First-principles data

compound  case  theory  remark  O 1s core-level shift relative to the same atom in the defect-free structure [eV]  O 1s binding-energy shift excluding final-state screening, vs. the same atom with no defect [eV]  contribution of final-state screening to the oxygen 1s XPS shift compared with the same atom without the defect [eV]
Si(001)/SiO₂/Hf₀.₅Zr₀.₅O₂ stack  O atom (bonded to 1 Si at 1.63 Å and 1 Hf at 1.97 Å with an angle of 142°; 0.8 Å from the defect's centre; 0.8 Å into the amorphous SiO2 from the SiO2/Hf0.5Zr0.5O2 interface nearest the channel's lower face) at an O vacancy (charge 0; 0.8 Å into the amorphous SiO2 from the SiO2/Hf0.5Zr0.5O2 interface nearest the channel's lower face) in a stack  PBEsol ΔSCF on HSE06 geometries  atoms' shifts narrowly missed their lab check; one small model of the interface; atoms move off their sites  -1.48  -0.96  -0.52